DFT results

* gaseous ZnMeEt, name: ethyl(methyl)zinc: ωB97M-V//ωB97X-D3(BJ) vertical ionisation energy (VIE) 9.02 eV
* gaseous BMe2(OH2), name: aquadimethylboron: B2GP-PLYP-D3(BJ)//ωB97X-D3(BJ) (remark: not checked against measurements) vertical ionisation energy (VIE) 5.95 eV, adiabatic ionisation potential (AIP) 4.55 eV, EA (adiabatic, anion made up of loosely associated fragments) 0.45 eV, VDE of the anion (dissociated into weakly bound fragments) 0.87 eV
* gaseous InMe2(NMe2), name: (dimethylamido)dimethylindium: CCSD(T)//ωB97X-D3(BJ) (remark: not checked against measurements) vertical ionisation energy (VIE) 7.57 eV, adiabatic ionisation potential (AIP) 7.07 eV, adiabatic electron affinity 0.33 eV, first VDE of the corresponding monoanion 1.05 eV
* gaseous MgBr2, name: magnesium dibromide: CCSD(T)//ωB97X-D3(BJ) vertical ionisation energy (VIE) 10.85 eV